Calculated properties

Calculations on At1 Br1 Tl2 in R-3m with r2SCAN+rVV10 yield a centre of gravity of the occupied Br 4p states with respect to the top of the valence band of -2.29 eV.